free-standing (101) slab of monoclinic (P21/c) HfO2 with 8 cation layers, double-sided H2O adsorption, 2 per side per 41 Å² cell
functional: r²SCAN+rVV10
remark: not checked against measurements
average Bader charge per cation in cation layer 1 from each surface, both sides averaged: 2.63 e
average Bader charge per cation in cation layer 2 from each surface, both sides averaged: 2.66 e
average Bader charge per cation in cation layer 3 from each surface, both sides averaged: 2.65 e
average Bader charge per cation in cation layer 4 from each surface, both sides averaged: 2.66 e

free-standing (101) slab of tetragonal (P42/nmc) Hf0.5Zr0.5O2 with 5 cation layers, orientation referred to a 3.6 Å × 3.6 Å × 5.2 Å cell, cation planes alternately Hf and Zr, peroxide formed by adding 1 O per 45 Å² to each face
functional: r²SCAN+rVV10
remark: not checked against measurements
average Bader charge per cation in cation layer 1 from each surface, both sides averaged: 2.67 e
average Bader charge per cation in cation layer 2 from each surface, both sides averaged: 2.69 e
average Bader charge per cation in cation layer 3 from each surface, both sides averaged: 2.69 e